Computed values

At the AM05 level, rhombohedral Bi (+1.5% uniaxial strain parallel to [1-100]) shows a strain energy of 1.179 meV atom⁻¹ and a uniaxial stress (tension positive) of 0.715 GPa. According to LDA, a sheet of MoTe2 (-2.4% biaxial strain in its plane) has a strain energy of 15.67 meV atom⁻¹ and a mean in-plane stress (σ_xx + σ_yy)/2 (negative in compression) of -3.095 N/m. At the PBEsol level, cubic AlP (+1.6% uniaxial strain parallel to [110]) shows a strain energy of 1.943 meV atom⁻¹ and a uniaxial stress (tension positive) of 1.904 GPa. According to GFN1-xTB (tight binding), orthorhombic Ge3 Si2 Sn1 (space group Imm2, No. 44) (-3% uniaxial strain parallel to [010]) has a strain energy of 6.962 meV atom⁻¹ and a uniaxial stress (tension positive) of -3.071 GPa. At the PET-OMat-S+D3(BJ) (machine-learned potential) level, rhombohedral In6 O12 W1 (space group R-3, No. 148) (+4.5% biaxial strain in (0001), no Poisson relaxation) shows a strain energy of 46.80 meV atom⁻¹ and a mean in-plane stress (negative in compression) of 11.67 GPa. According to SevenNet-l3i5 (machine-learned potential), VAu4 (space group I4/m) (+2.4% biaxial strain in the (110) plane) has a strain energy of 6.336 meV atom⁻¹ and a mean in-plane stress (negative in compression) of 2.473 GPa. According to PET-OMAD-S (machine-learned potential), cubic Cl1 Cs1 (space group Pm-3m, No. 221) (-1.5% equibiaxial strain in (110)) has a strain energy of 1.756 meV atom⁻¹ and a mean in-plane stress (negative in compression) of -0.584 GPa. According to SevenNet-0 (machine-learned potential), In2GaP3 (space group I-4m2) (-2% biaxial strain in the (001) plane) has a strain energy of 5.786 meV atom⁻¹ and a mean in-plane stress (negative in compression) of -1.909 GPa. According to CHGNet 0.3.0 (machine-learned potential), a 2D slab of Se1 Te1 W1 (strained +2% along both in-plane axes) has a strain energy of 7.702 meV atom⁻¹ and a mean in-plane stress (σ_xx + σ_yy)/2 (negative in compression) of 1.705 N/m. At the non-SCC DFTB (tight binding) level, orthorhombic tridymite (SiO2) (space group C2221, No. 20) (-1% equibiaxial strain in (001)) shows a strain energy of 0.630 meV atom⁻¹ and a mean in-plane stress (negative in compression) of -0.725 GPa. According to MACE-MPA-0 (machine-learned potential), orthorhombic B4 Co1 Fe3 (space group Imm2, No. 44) (-0.5% uniaxial strain parallel to [100]) has a strain energy of 0.149 meV atom⁻¹ and a uniaxial stress (tension positive) of -1.224 GPa. According to PBE, tetragonal O6 Sn1 Sr2 Ti1 (space group I4/m, No. 87) (+3% uniaxial strain parallel to [110]) has a strain energy of 7.175 meV atom⁻¹ and a uniaxial stress (tension positive) of 5.904 GPa.